DFT results

r2SCAN gives an O atom (bonded to 1 In, 1 Ga and 1 Zn; 2.63 Å from the defect) at an O vacancy holding one H (charge -1; as H on metal; the missing O was bonded to 2 Ga and 1 Zn; nearest metals In at 2.0 Å, In at 2.1 Å, In at 2.4 Å, Ga at 2.8 Å and Ga at 3.5 Å) in amorphous form of InGaZnO4 (remark: such values missed their lab check; a learned potential made the glass; it may ionize in a larger cell; metals trap two of the electrons, and in HSE06 such forms are almost never as stable as charge +1) a ¹⁷O quadrupole coupling constant (C_Q) of 5.73 MHz and an electric field gradient asymmetry parameter of 0.13.